Cs3Rb2CuSbP [R3m] was studied in PET-OMat-S (machine-learned potential), where its GH equals 8.76 GPa, its VRH-averaged elastic modulus E equals 21.84 GPa, its elastic modulus C11 equals 27.48 GPa, its elastic modulus C12 equals 9.84 GPa, its elastic modulus C13 equals 4.80 GPa and its elastic modulus C33 equals 35.86 GPa.